Calculated properties

## PbNiS2O8 [C2/m]
r2SCAN+U shifted to the HSE06 gap results
zero-frequency electronic refractive index: 1.75
high-frequency dielectric constant: 3.07
index of refraction n for 589 nm light: 1.77
birefringence in the long-wavelength limit: 0.044
birefringence at a wavelength of 589 nm: 0.045
Vd: 51

## SnCsBO3 [P2_13]
r²SCAN results
theoretical band gap: 3.8 eV

## Pd3Ni2Ti [Cmmm]
r²SCAN results
net magnetization: 0.2 μB per atom

## C10H6Cl4O2P2 [P21]
r2SCAN+rVV10 results
E above hull: 146 meV atom⁻¹
atomisation energy per atom: 4.94 eV/atom
density ρ: 1.83 g/cm3

## HgCu2GeTe2Se2 [C2]
r2SCAN+rVV10 results
imaginary part of the interband dielectric function at 0.5 eV: 4.6
imaginary part of the interband dielectric function at 0.75 eV: 5.1
imaginary part of the interband dielectric function at 1 eV: 6.3
imaginary part of the interband dielectric function at 1.25 eV: 10
imaginary part of the interband dielectric function at 1.5 eV: 12
imaginary part of the interband dielectric function at 2 eV: 7.3

## K2U2ZrS6 [C2/m]
HSE results
theoretical band gap: 0.2 eV

## Pt4Ru [I4/m]
r²SCAN results
mean net atomic charge of Ru from Bader analysis: 0.52 e
mean net atomic charge of Pt from Bader analysis: -0.13 e

## MgAlO5P [P2_1/c]
r²SCAN results
Al 3p orbital occupancy per atom: 0.7
normalized first moment of the occupied Al 3p projected density of states about the VBM: -3.59 eV
P 3p orbital occupancy per atom: 1.0
normalized first moment of the occupied P 3p projected density of states about the VBM: -5.08 eV
O 2p orbital occupancy per atom: 5.2
normalized first moment of the occupied O 2p projected density of states about the VBM: -2.50 eV

## C12H16Br4CuN2 [P-1]
r2SCAN+rVV10 results
EFG Vzz (Cu): -13.5 ×10²¹ V/m²
(Vxx − Vyy)/Vzz at the Cu site: 0.42
magnitude of CQ(Cu): 72.0 MHz
maximum copper nuclear quadrupole resonance (NQR) frequency: 37.1 MHz

## MoPO4F [C2/m]
r2SCAN+U results
atomic volume: 13 Å^3/atom

## AgSbS2 [Pnma]
r²SCAN results
me*: 0.43 m₀

## Na3Mg2SbS6 [C2/m]
r²SCAN results
compression modulus: 50 GPa

## Y8Ge3CTe4 [R-3m]
r2SCAN+rVV10 results
imaginary part of the interband dielectric function at 0.5 eV: 15
imaginary part of the interband dielectric function at 0.75 eV: 9.7
imaginary part of the interband dielectric function at 1 eV: 11
imaginary part of the interband dielectric function at 1.25 eV: 11
imaginary part of the interband dielectric function at 1.5 eV: 12
imaginary part of the interband dielectric function at 2 eV: 10

## NaClO4 [Pnma]
r2SCAN+SOC results
spin splitting ΔEVB: 0.00 meV
k-linear spin-splitting coefficient of the valence band: 0.00 eV Å
spin-splitting energy ΔE (CB): 0.00 meV
spin-splitting coefficient αCB: 0.00 eV Å

## CuIr2Hf [P4/mmm]
r²SCAN results
reflectivity for light of wavelength 450 nm: 54 %
reflectivity for light of wavelength 550 nm: 55 %
reflectivity for light of wavelength 633 nm: 56 %
reflectivity for light of wavelength 650 nm: 57 %

## Sn4Pt2Fe [R-3m], 119Sn Mössbauer spectrum
r²SCAN results
mean isomer shift δ with respect to CaSnO3 or SnO2: 1.91 mm/s

## SnZn5Pr2 [Cmcm]
r²SCAN results
Pr-5d N(EF) per eV per Pr atom: 0.90
Zn-3d N(EF) per eV per Zn atom: 0.008
Sn-5s N(EF) per eV per Sn atom: 0.008
Sn-5p N(EF) per eV per Sn atom: 0.22

## Ga2Cu2SeS3 [C2]
r²SCAN results
ratio of bulk to shear moduli (K/G): 2.18
P-wave velocity VP: 5.26 km/s
transverse wave speed cT: 2.81 km/s
average speed of sound: 3.14 km/s
Debye temperature θD: 348 K
amorphous limit of the lattice thermal conductivity: 0.84 W/m·K

## WCoBaO6 [C2]
r2SCAN+U results
net magnetization: 0.0 μB per atom

## Ru5Sc2Si3 [Cmc2_1]
r²SCAN results
free-carrier plasma frequency: 2.17 eV
rms electron group velocity at EF: 2.05 ×10⁵ m/s
product of electrical resistivity ρ and carrier mean free path λ: 22.6 ×10⁻¹⁶ Ω m²
lowest free-carrier plasma energy: 1.36 eV
maximum Drude plasma frequency: 3.00 eV
figure of merit ρλ along the optimal transport axis: 11.8 ×10⁻¹⁶ Ω m²

## InCsI4 [P2_1/c]
r2SCAN+rVV10 results
energy separation between the two highest valence bands: 0.00 eV

## CaLaCu4 [Immm]
r²SCAN results
density of states at the Fermi level: 0.60 per eV per atom

## ErNiGe2 [Immm]
r²SCAN results
imaginary part of the interband dielectric function at 3 eV: 16
imaginary part of the interband dielectric function at 5 eV: 11

## CoPO3F·3H2O [P-1]
r2SCAN+U+rVV10 results
modulus of rigidity (G): 15.9 GPa
modulus of elasticity in tension: 42.7 GPa
Poisson's ratio: 0.35
density ρ: 2.67 g/cm3
hydrostatic bulk modulus: 44.8 GPa
universal anisotropic index: 2.7

## PdKCsBr4 [Pmmm]
r2SCAN+rVV10 results
electron density-of-states effective mass: 1.6 m₀
effective density of states in the conduction band at 300 K: 5e+19 cm^-3
gap to the next-higher conduction band: 3.91 eV
hole effective mass mh*: 4.7 m₀
density-of-states mass md* for holes: 4.7 m₀
Nv at 300 K: 2.6e+20 cm^-3

## LiCaNp2O8 [Cm]
r2SCAN+U results
magnitude of CQ(Ca): 2.17 MHz
maximum calcium nuclear quadrupole resonance (NQR) frequency: 0.448 MHz

## Al2Au2AgSc [P-3m1]
r²SCAN results
Bader volume averaged over Sc sites: 11.1 Å³
Bader volume averaged over Ag sites: 18.4 Å³
Bader volume averaged over Au sites: 28.6 Å³
Bader volume averaged over Al sites: 8.7 Å³

## RhCu2 [P-3m1]
r²SCAN results
free-carrier plasma frequency: 6.27 eV
rms electron group velocity at EF: 6.04 ×10⁵ m/s
product of electrical resistivity ρ and carrier mean free path λ: 8.75 ×10⁻¹⁶ Ω m²
lowest free-carrier plasma energy: 5.30 eV
maximum Drude plasma frequency: 6.70 eV
figure of merit ρλ along the optimal transport axis: 7.73 ×10⁻¹⁶ Ω m²

## Gd3IO8 [Cmcm]
r²SCAN results
I–O nearest-neighbor distance: 1.85 Å
Gd–O nearest-neighbor distance: 2.24 Å

## BaAu11Ga [C2/m]
r²SCAN results
absorption cross section per unit volume of a small sphere in water from 400 to 700 nm: 25 μm²/μm³
absorption cross section per unit volume of a small sphere in water from 700 to 1350 nm: 3.7 μm²/μm³

## C9H13N5O3 [P-1]
r2SCAN+rVV10 results
atomic volume: 8 Å^3/atom

## Al2CoSe4 [R-3m]
r2SCAN+rVV10 results
band-gap shift per unit pressure: -43.9 meV/GPa
theoretical band gap volume deformation potential: 1.56 eV
theoretical direct-gap volume deformation potential aV: 1.52 eV
d(log moment)/d(log volume): 0.12
hydrostatic bulk modulus: 35.4 GPa